{"formula": "argutite (germania)", "case": "H_O defect", "xc": "DD-RSH-CAM", "remark": "a further charge may be stable; this method missed its lab check", "lowest stable charge state [e]": 0.00}
{"formula": "calcium fluoride (CaF2)", "sg": "Fm-3m", "case": "Cr_i defect", "xc": "r2SCAN with HSE06 band edges", "remark": "a lower state may be missing; a charge may not be stable; a further charge may be stable", "lowest stable charge state [e]": -4}
{"formula": "magnesium aluminum oxide spinel", "sg": "Fd-3m", "case": "Ag_i defect", "xc": "r2SCAN with HSE06 band edges", "remark": "a lower state may be missing; a further charge may be stable", "lowest stable charge state [e]": -1}
{"formula": "ScAl7N8", "sg": "Cm", "case": "P_i defect, ordered alloy", "xc": "DFT-HSE06", "remark": "a lower state may be missing; the guest may have taken a host atom's site; a charge may not be stable; this method missed its lab check", "lowest stable charge state [e]": -3}
{"formula": "InAl7N8", "sg": "Cm", "case": "Pd_i defect, ordered alloy", "xc": "DD-RSH-CAM", "remark": "a lower state may be missing; a further charge may be stable; this method missed its lab check", "lowest stable charge state [e]": 0.00}
{"formula": "MgZn3Se4", "sg": "P-43m", "case": "Si_i defect, ordered alloy", "xc": "DD-RSH-CAM", "remark": "a lower state may be missing; a charge may not be stable; this method missed its lab check", "lowest stable charge state [e]": -2}
{"formula": "GaAl7N8", "sg": "Cm", "case": "Na on Al's site, an ordered alloy, on the 2a site with 4 N neighbours at a mean 1.90 Å", "xc": "DD-RSH-CAM", "remark": "a lower state may be missing; a further charge may be stable", "lowest stable charge state [e]": -2}
{"formula": "InAl3P4", "sg": "P-43m", "case": "Co on Al's site, an ordered alloy", "xc": "DD-RSH-CAM", "remark": "this method missed its lab check", "lowest stable charge state [e]": -1}
{"formula": "luzonite Ga3AlAs4", "case": "Ru_Al defect, ordered alloy", "xc": "DFT-HSE06", "remark": "a charge may not be stable", "lowest stable charge state [e]": -2}
{"formula": "hexagonal lanthana", "sg": "P-3m1", "case": "Pd_i defect", "xc": "DFT-HSE06", "remark": "a further charge may be stable; a lower state may be missing; this method missed its lab check", "lowest stable charge state [e]": -2}
{"formula": "YAl3N4", "sg": "Cm", "case": "Pb on Al's site, an ordered alloy, on the 2a site with 4 N neighbours at a mean 1.96 Å", "xc": "r2SCAN with HSE06 band edges", "remark": "a charge may not be stable; this method missed its lab check", "lowest stable charge state [e]": -2}
{"formula": "3R-MoS2", "sg": "R3m", "case": "interstitial Mn", "xc": "r2SCAN+rVV10 with HSE06 band edges", "remark": "a lower state may be missing; a charge may not be stable; a further charge may be stable", "lowest stable charge state [e]": -1}
{"formula": "rhombohedral yttrium oxyfluoride", "sg": "R-3m", "case": "Co_Y defect", "xc": "r2SCAN with HSE06 band edges", "remark": "the carriers may be the host's own; a charge may not be stable; a further charge may be stable; this method missed its lab check", "lowest stable charge state [e]": -3}
{"formula": "monoclinic arsenic selenide", "sg": "P21/c", "case": "Mn_i defect", "xc": "r2SCAN+rVV10 with HSE06 band edges", "remark": "a lower state may be missing; a charge may not be stable; a further charge may be stable", "lowest stable charge state [e]": -2}
{"formula": "2H-molybdenum diselenide", "case": "Pd_Mo defect", "xc": "r2SCAN+rVV10 with HSE06 band edges", "remark": "a charge may not be stable", "lowest stable charge state [e]": -2}
{"formula": "monoclinic ZrO2", "sg": "P21/c", "case": "Re on Zr's site", "xc": "r2SCAN with HSE06 band edges", "lowest stable charge state [e]": -3}
{"formula": "In3AlAs4", "sg": "P-43m", "case": "Pt_Al defect, ordered alloy", "xc": "DD-RSH-CAM", "lowest stable charge state [e]": -1}
{"formula": "MgZnO2", "sg": "Pmc21", "case": "Au on Zn's site, an ordered alloy", "xc": "DD-RSH-CAM", "remark": "this method missed its lab check", "lowest stable charge state [e]": -1}
{"formula": "aluminum antimonide (AlSb)", "case": "Re_Al defect", "xc": "r2SCAN+rVV10 with HSE06 band edges", "lowest stable charge state [e]": -1}
{"formula": "zinc blende boron arsenide", "case": "Ir_B defect", "xc": "DD-RSH-CAM", "lowest stable charge state [e]": -1}
{"formula": "Ge4SeS3", "sg": "P-1", "case": "interstitial Si, an ordered alloy", "xc": "DFT-HSE06", "remark": "a lower state may be missing; a further charge may be stable; this method missed its lab check", "lowest stable charge state [e]": -2}
{"formula": "silicon carbodiimide nitride (Si2CN4)", "sg": "Aea2", "case": "Mn_Si defect", "xc": "DD-RSH-CAM", "remark": "this method missed its lab check", "lowest stable charge state [e]": -2}
{"formula": "Al4Sb3As", "sg": "P-43m", "case": "Cr_i defect, ordered alloy", "xc": "r2SCAN+rVV10 with HSE06 band edges", "remark": "a lower state may be missing; a further charge may be stable", "lowest stable charge state [e]": 0.00}
{"formula": "cuprite (copper(I) oxide)", "case": "C_Cu defect", "xc": "r2SCAN with HSE06 band edges", "lowest stable charge state [e]": -1}